{"formula": "WMo₃SeS₅Te₂", "sg": "Pm, #6", "xc": "LDA", "remark": "doubtful: it includes the strain energy of another functional's geometry", "mixing enthalpy with respect to Pm WMo₃Se₆Te₂ and Pm WMo₃S₆Te₂ [meV per atom]": -6.101}